With r2SCAN+rVV10, we obtain for the thallium samarium dysprosium sulfide Tl4SmDy3S8 [R-3m] an electron effective mass m* of 1.00 m_0.
With DFT (r2SCAN), we obtain for Fr2KCmF6 [I4/m] an electron effective mass m* of 0.42 m_0.
With r2SCAN+rVV10, we obtain for the cesium strontium calcium bromide Cs3Sr2CaBr9 [P-3m1] an electron effective mass m* of 0.37 m_0.
With r2SCAN+rVV10, we obtain for the thallium bismuth plutonium sulfide Tl3BiPu2S6 [C2/m] an electron effective mass m* of 9.10 m_0.
With DFT (r2SCAN), we obtain for Ba2Ag5CmS6 [C2/m] an electron effective mass m* of 0.69 m_0.
With DFT (r2SCAN), we obtain for the calcium rhenium oxide CaReO4 [Pbcn] an electron effective mass m* of 2.90 m_0.
With r2SCAN+U, we obtain for the strontium iron oxide Sr3Fe2O6 [R-3c] an electron effective mass m* of 2.20 m_0.
Calculations on InGaTiF6 [C2] with r2SCAN+U yield an electron effective mass m* of 15.00 m_0.
With DFT (r2SCAN), we obtain for the lithium barium indium oxide LiBaInO3 [P2_1/m] an electron effective mass m* of 0.40 m_0.
Calculations on Tl2BaNbBr8 [P2/m] with r2SCAN+rVV10 yield an electron effective mass m* of 2.60 m_0.
Calculations on VP2O7 [P-1] with r2SCAN+U yield an electron effective mass m* of 18.00 m_0.
With DFT (r2SCAN), we obtain for ZrIrSb [F-43m] an electron effective mass m* of 0.44 m_0.
With r2SCAN+U, we obtain for the sodium nickel hafnium oxide Na2NiHfO4 [P2/m] an electron effective mass m* of 12.00 m_0.
With r2SCAN+rVV10, we obtain for the strontium neodymium uranium arsenide Sr3Nd2UAs6 [C2/m] an electron effective mass m* of 16.00 m_0.
With DFT (r2SCAN), we obtain for BaB2S4 [P2_1/c] an electron effective mass m* of 1.10 m_0.
Calculations on C6H6BBrO2 (bromobenzeneboronic acid) [P-1] with r2SCAN+rVV10 yield an electron effective mass m* of 4.90 m_0.
With r2SCAN+rVV10, we obtain for the sodium actinium plutonium sulfide Na4Ac3PuS8 [R-3m] an electron effective mass m* of 11.00 m_0.
With r2SCAN+rVV10, we obtain for the rubidium sodium indium bromide RbNaIn2Br8 [I-4m2] an electron effective mass m* of 0.43 m_0.
With r2SCAN+rVV10, we obtain for the hafnium tin sulfide HfSnS3 [P2_1/m] an electron effective mass m* of 0.82 m_0.
With DFT (r2SCAN), we obtain for BeSO4 (anhydrous beryllium sulfate) [I-4] an electron effective mass m* of 0.60 m_0.
Calculations on Ni(IO3)2 (nickel diiodate) [P2_1] with DFT (r2SCAN) yield an electron effective mass m* of 7.90 m_0.
Calculations on C8H15N3O3S [P-1] with r2SCAN+rVV10 yield an electron effective mass m* of 8.80 m_0.
With DFT (r2SCAN), we obtain for AgMgAsO4 [I-4] an electron effective mass m* of 0.44 m_0.
With DFT (r2SCAN), we obtain for the calcium tungsten oxide Ca2WO5 [Pnma] an electron effective mass m* of 1.30 m_0.
With r2SCAN+rVV10, we obtain for Sn4GeTe5 [I4] an electron effective mass m* of 0.19 m_0.
Calculations on the sodium lithium aluminum fluoride NaLiAlF5 [C2/c] with DFT (r2SCAN) yield an electron effective mass m* of 0.62 m_0.
With r2SCAN+rVV10, we obtain for C30H28O4S4 [P-1] an electron effective mass m* of 4.80 m_0.
With r2SCAN+rVV10, we obtain for Cd4TeS3 [R3m] an electron effective mass m* of 0.13 m_0.
Calculations on Ba2Mg2CuP3 [P63/mmc] with DFT (r2SCAN) yield an electron effective mass m* of 0.87 m_0.
Calculations on KNaCdTe2 [I-4m2] with r2SCAN+rVV10 yield an electron effective mass m* of 0.19 m_0.
Calculations on Rb2ScNpTe4 [P2/m] with r2SCAN+rVV10 yield an electron effective mass m* of 0.66 m_0.
Calculations on the rubidium silver lutetium chloride Rb2AgLuCl6 [Fm-3m] with r2SCAN+rVV10 yield an electron effective mass m* of 0.37 m_0.